Computed values

KNiVS4 [P42/mnm] by r²SCAN+U+rVV10 → calculated density 2.69 g/cm3
Mn2Co5Ir13 [R3m] by DFT-r2SCAN → calculated density 17.96 g/cm3, decomposition energy (negative if stable) 71 meV atom⁻¹, cohesive energy 6.18 eV per atom, DOS at the Fermi level 0.83 per eV per atom
LiCuZn4Al2O8 [Pm] by DFT-r2SCAN → calculated density 4.77 g/cm3, decomposition energy (negative if stable) 67 meV atom⁻¹, cohesive energy 4.65 eV per atom
HfTi4C4As [P-6m2] by DFT-r2SCAN → calculated density 6.92 g/cm3, decomposition energy (negative if stable) 54 meV atom⁻¹, cohesive energy 6.81 eV per atom, DOS at the Fermi level 0.34 per eV per atom
Ir7PtBe2Ga6 [P4mm] by DFT-r2SCAN → calculated density 15.57 g/cm3, cohesive energy 5.51 eV per atom, DOS at the Fermi level 0.185 per eV per atom
Mg2ScTaO6 [R3] by DFT-r2SCAN → calculated density 5.62 g/cm3, decomposition energy (negative if stable) 14 meV atom⁻¹, cohesive energy 6.51 eV per atom
ZnTe [P63mc] by r²SCAN+rVV10 → calculated density 5.68 g/cm3, decomposition energy (negative if stable) -200 meV atom⁻¹, cohesive energy 2.61 eV per atom; vs experiment: ZnTe (F-43m): cohesive energy 2.28 eV per atom (heats of formation); ZnTe (sphalerite, F-43m): density 5645 kg/m³
Mo16Ru19Ir18Zn27 [P-4m2] by DFT-r2SCAN → calculated density 12.80 g/cm3, decomposition energy (negative if stable) 116 meV atom⁻¹, cohesive energy 4.85 eV per atom, DOS at the Fermi level 0.51 per eV per atom
Ca2ThMoO4(AsO4)(PO4) [I41md] by DFT-r2SCAN → calculated density 4.73 g/cm3, decomposition energy (negative if stable) 20 meV atom⁻¹, cohesive energy 5.91 eV per atom
ZnInF3 [Pm-3m] by r²SCAN+rVV10 → calculated density 5.73 g/cm3, decomposition energy (negative if stable) 65 meV atom⁻¹, cohesive energy 3.66 eV per atom
orthorhombic LaGaO3 [Pnma] by DFT-r2SCAN → calculated density 7.21 g/cm3, decomposition energy (negative if stable) -16 meV atom⁻¹, cohesive energy 6.02 eV per atom; vs experiment: density 7.208 g/cm³ (perovskite, from unit-cell volume)
Na3LiBi4Se8 [R-3m] by r²SCAN+rVV10 → calculated density 6.21 g/cm3, decomposition energy (negative if stable) 6 meV atom⁻¹, cohesive energy 3.15 eV per atom
CaZrO3 [R-3] by DFT-r2SCAN → calculated density 4.36 g/cm3, cohesive energy 6.84 eV per atom; vs experiment: CaZrO3 (perovskite type, Pnma): density 4.621 g/cm³ (X-ray cell volume)
MnPt [P4/mmm] by DFT-r2SCAN → calculated density 14.13 g/cm3, cohesive energy 5.21 eV per atom, DOS at the Fermi level 0.088 per eV per atom
Mg2Hf5O12 [P1] by DFT-r2SCAN → calculated density 8.72 g/cm3, cohesive energy 7.24 eV per atom
TeSO6 [P-1] by DFT-r2SCAN → calculated density 3.93 g/cm3, cohesive energy 3.78 eV per atom
SmRhO3 [P21/m] by r²SCAN+rVV10 → calculated density 8.60 g/cm3
PdTi16V7O40 [P-1] by DFT-HSE06 → calculated density 4.54 g/cm3, decomposition energy (negative if stable) 67 meV atom⁻¹
HfTa2GeC2 [P63/mmc] by DFT-r2SCAN → calculated density 13.02 g/cm3, decomposition energy (negative if stable) 20 meV atom⁻¹, cohesive energy 7.61 eV per atom, DOS at the Fermi level 0.35 per eV per atom
orthorhombic CaHfO3 [Pnma] by DFT-r2SCAN → calculated density 6.97 g/cm3, decomposition energy (negative if stable) -38 meV atom⁻¹, cohesive energy 7.05 eV per atom
Mo2SeS3 [Pnma] by DFT-r2SCAN → calculated density 5.15 g/cm3, decomposition energy (negative if stable) 0 meV atom⁻¹, cohesive energy 4.70 eV per atom
CaMgTe2 [P-3m1] by r²SCAN+rVV10 → calculated density 4.58 g/cm3, decomposition energy (negative if stable) 36 meV atom⁻¹, cohesive energy 3.69 eV per atom
Gd2MoO6 [I41/acd] by DFT-r2SCAN → calculated density 7.00 g/cm3, decomposition energy (negative if stable) 9 meV atom⁻¹, cohesive energy 6.55 eV per atom
Ga2WN4 [I-4] by r²SCAN+rVV10 → calculated density 6.78 g/cm3, cohesive energy 5.19 eV per atom
FeCoNi2Rh3Zn3 [R3m] by DFT-r2SCAN → calculated density 9.71 g/cm3, cohesive energy 4.20 eV per atom, DOS at the Fermi level 0.526 per eV per atom
CsAgHfSe2S [P21/m] by r²SCAN+rVV10 → calculated density 6.30 g/cm3, decomposition energy (negative if stable) -24 meV atom⁻¹, cohesive energy 4.53 eV per atom
MoCr4C4N [P321] by DFT-r2SCAN → calculated density 7.07 g/cm3, decomposition energy (negative if stable) 139 meV atom⁻¹, cohesive energy 5.55 eV per atom, DOS at the Fermi level 0.24 per eV per atom
SrYScHf2N5 [P63mc] by DFT-r2SCAN → calculated density 8.23 g/cm3, decomposition energy (negative if stable) 14 meV atom⁻¹, cohesive energy 6.54 eV per atom, DOS at the Fermi level 0.14 per eV per atom
RuC [F-43m] by r²SCAN+rVV10 → calculated density 8.12 g/cm3, decomposition energy (negative if stable) 381 meV atom⁻¹, cohesive energy 6.82 eV per atom
La2InO2 [I4/mmm] by DFT-r2SCAN → calculated density 5.93 g/cm3, decomposition energy (negative if stable) 20 meV atom⁻¹, cohesive energy 5.85 eV per atom
Hf3S [Cmcm] by DFT-r2SCAN → calculated density 12.51 g/cm3, decomposition energy (negative if stable) 95 meV atom⁻¹, cohesive energy 6.29 eV per atom, DOS at the Fermi level 0.60 per eV per atom
Sn4Os3O14 [Pmn21] by DFT-r2SCAN → calculated density 8.76 g/cm3, decomposition energy (negative if stable) 14 meV atom⁻¹, cohesive energy 5.18 eV per atom, DOS at the Fermi level 0.12 per eV per atom